LDA predicts that CuIn3Sb2S2 (space group P-4m2) has a bulk modulus of 58 GPa.